First-principles data

| Crystal | Case | Functional | Remark | Result |
|---|---|---|---|---|
| Pm-3m ScPd3(110) on Fm-3m Li2Te(111) | - | r²SCAN+rVV10 with HSE06 band edges | this method failed a lab check: a barrier's change between two metals on one substrate | barrier height ΦBn 1.43 eV; barrier height ΦBp 1.49 eV |
| MoTe₂ monolayer/a-Ta₀.₉Si₀.₁O₂.₄₅ interface | - | r²SCAN with hybrid band edges | a learned potential made the glass; this method failed its lab check | conduction-band offset (Ta₀.₉Si₀.₁O₂.₄₅ minus MoTe₂) 0.47 eV; valence-band offset (MoTe₂ minus Ta₀.₉Si₀.₁O₂.₄₅) 3.946 eV |
| diamond(111)/VSi₂ interface | - | r²SCAN with HSE06 band edges | this method failed its lab check | barrier height ΦBn 4.77 eV; barrier height ΦBp 0.52 eV |
| RuAl(110) on KCl(110) (rock salt structure) | - | r²SCAN+rVV10 with HSE06 band edges | - | barrier height ΦBn 2.40 eV |
| SiGe/a-Sc₀.₈Ti₀.₂O₀.₉₇N₀.₄₂ interface | - | r²SCAN with hybrid band edges | a learned potential made the glass; this method failed its lab check | conduction-band offset (Sc₀.₈Ti₀.₂O₀.₉₇N₀.₄₂ minus SiGe) 1.303 eV; valence-band offset (SiGe minus Sc₀.₈Ti₀.₂O₀.₉₇N₀.₄₂) 1.661 eV |
| amorphous Ca0.8Al0.2O1.1 on GaN | - | r²SCAN with hybrid band edges | a learned potential made the glass; this method failed a lab check: barrier for electrons | conduction-band offset (Ca₀.₈Al₀.₂O₁.₁ minus GaN) 1.402 eV |
| WS₂ monolayer/a-In₀.₉Er₀.₁O₁.₅ interface | - | r²SCAN with hybrid band edges | a learned potential made the glass; this method failed its lab check; 4f levels left out | conduction-band offset (In₀.₉Er₀.₁O₁.₅ minus WS₂) -0.679 eV; valence-band offset (WS₂ minus In₀.₉Er₀.₁O₁.₅) 1.299 eV |
| ScSe(100) on top of ThOS(001) | - | r²SCAN+rVV10 with HSE06 band edges | this method failed a lab check: a barrier's change between two metals on one substrate | barrier height ΦBn -0.41 eV; barrier height ΦBp 2.26 eV |
| SiGe(001)/Ca₅Si₃ interface | - | r²SCAN with HSE06 band edges | - | barrier height ΦBn 0.41 eV; barrier height ΦBp 0.62 eV |
| HfH2 on 6H-SiC(000-1) | - | r²SCAN with HSE06 band edges | this method failed its lab check | barrier height ΦBn 1.46 eV; barrier height ΦBp 1.45 eV |
| Bi(0001) on La2SiO5(100) (X1 oxyorthosilicate structure) | - | r²SCAN+rVV10 with HSE06 band edges | - | barrier height ΦBn 3.20 eV |
| ZnSe(001)/YRh₅ interface | - | r²SCAN with HSE06 band edges | this method failed its lab check | barrier height ΦBn 1.02 eV; barrier height ΦBp 1.27 eV |
| RuO₂(110) on top of CaSc₂O₄(001) | - | r²SCAN+rVV10 with HSE06 band edges | this method failed a lab check: a barrier's change between two metals on one substrate | barrier height ΦBn 3.47 eV; barrier height ΦBp 1.73 eV |
| ZrSi₂(001) on top of Y₂O₃(110) | - | r²SCAN+rVV10 with HSE06 band edges | this method failed a lab check: a barrier's change between two metals on one substrate | barrier height ΦBn 1.60 eV; barrier height ΦBp 4.08 eV |
| scheelite-structured SrMoO₄(112)–CuAu(101) interface | - | r²SCAN+rVV10 with HSE06 band edges | - | barrier height ΦBn 1.42 eV |
| InP(001)/Tm interface | - | r²SCAN with HSE06 band edges | this method failed a lab check: a barrier's change between two contacts on one III–V crystal; this method failed a lab check: a barrier's change between two nitrides or other such compounds on Si or Ge; 4f levels left out | barrier height ΦBn -0.25 eV; barrier height ΦBp 1.59 eV |
| Al-doped Ti₅Si₃(101̄1)/Si(001) interface (Al on Si site) | 1.69×10¹⁴ per cm² | hybrid DFT (HSE06) | another sort of site lies lower; a nearly equal site gives another shift; an idealized interface; the same calculation in r2SCAN failed its lab check | electron injection barrier at the contact 0.66 eV; barrier height for hole injection from the contact 0.49 eV |
| Pd3Pb on AlN(0001) | - | r²SCAN with HSE06 band edges | this method failed its lab check | barrier height ΦBn 2.72 eV; barrier height ΦBp 2.89 eV |
| TaN(101̄0) (P6̄m2) on top of B₆P(101̄1) | - | r²SCAN+rVV10 with HSE06 band edges | this method failed a lab check: a barrier's change between two metals on one substrate | barrier height ΦBn 0.65 eV; barrier height ΦBp 2.55 eV |
| GaN(0001)/BePd interface | - | r²SCAN with HSE06 band edges | this method failed its lab check | barrier height ΦBn 0.55 eV; barrier height ΦBp 2.60 eV |
| Si(110)/Pt₅Ga₃ interface | - | r²SCAN with HSE06 band edges | this method failed its lab check | barrier height ΦBn 0.71 eV; barrier height ΦBp 0.41 eV |
| Fm-3m Au(111) on I4/mmm Sm2O2Te(103) | - | r²SCAN+rVV10 with HSE06 band edges | this method failed a lab check: a barrier's change between two metals on one substrate; 4f levels left out | barrier height ΦBn 1.19 eV; barrier height ΦBp 0.83 eV |
| NiSi(001) on top of YN(100) | - | r²SCAN+rVV10 with HSE06 band edges | this method failed a lab check: a barrier's change between two metals on one substrate | barrier height ΦBn -0.38 eV; barrier height ΦBp 1.44 eV |
| P213 RhSi(110) on P-4m2 AlInP2(112) [zincblende (110)] | - | r²SCAN+rVV10 with HSE06 band edges | this method failed a lab check: a barrier's change between two metals on one substrate | barrier height ΦBn 1.01 eV; barrier height ΦBp 1.18 eV |
| SiGe(001)/VPd₂ interface | - | r²SCAN with HSE06 band edges | this method failed its lab check | barrier height ΦBn 0.73 eV; barrier height ΦBp 0.31 eV |
| rock salt-structured NaF(110)–Pd(111) interface | - | r²SCAN+rVV10 with HSE06 band edges | - | barrier height ΦBn 4.31 eV |
| Te-doped NiSi(101)/Si(111) interface (Te on Si site) | 1.95×10¹⁴ per cm² | DFT (r2SCAN) | an idealized interface; this method failed its lab check | electron injection barrier at the contact 0.29 eV; barrier height for hole injection from the contact 0.49 eV |
| AlGaSb₂(001)/Pd₂B interface | - | r²SCAN with HSE06 band edges | this method failed its lab check | barrier height ΦBn 0.45 eV; barrier height ΦBp 0.39 eV |
| 4H-SiC/a-B₀.₅Zr₀.₅O₁.₀₇N₀.₄₆ interface | - | r²SCAN with hybrid band edges | a learned potential made the glass; this method failed a lab check: barrier for electrons | conduction-band offset (B₀.₅Zr₀.₅O₁.₀₇N₀.₄₆ minus 4H-SiC) 0.446 eV |
| substitutional Te on the Ge/Si site at the CoSi₂(001)/Si₀.₅Ge₀.₅(001) interface | 1.62×10¹⁴ per cm² | hybrid DFT (HSE06) | a lone dopant may differ; an idealized interface; the same calculation in r2SCAN failed its lab check | electron injection barrier at the contact 0.47 eV; barrier height for hole injection from the contact 0.46 eV |
| Cu(001) on C(111) (diamond structure) | - | r²SCAN+rVV10 with HSE06 band edges | - | barrier height ΦBn 3.77 eV |
| O-terminated diamond(110)/Zr₃Ga₂ interface | - | r²SCAN with HSE06 band edges | this method failed its lab check | barrier height ΦBn 3.04 eV; barrier height ΦBp 2.25 eV |